DFT results

Task: estimate the r²SCAN result for ScNb3O6 in P6322 (species: O2).
Answer: energy given off on taking up O2 7.47 eV per molecule and mass that the first step takes up as O2 7.6 %